Computed values

crystal; system; method; remark; energy required to remove the adatom from the surface to vacuum as a free atom [eV]
single Rh adatom on H-terminated Si(110) (one H per surface Si atom); reactive adsorption included; DFT (PBEsol); "the same calculation in r2SCAN+rVV10 missed its lab check; it reacts with the surface, and a lower structure may well be missing"; 5.39